DFT results

aniline adsorbed on bare bixbyite In2O3(111) (associative (non-dissociative) adsorption at 0.56 nm⁻²) was studied in r2SCAN+rVV10, where its shortest N_ads–In_surf bond distance equals 2.43 Å, its shortest N-H···O hydrogen bond length, from adsorbate H to acceptor O equals 2.07 Å and its largest Δd(N-H) on adsorption equals 0.016 Å.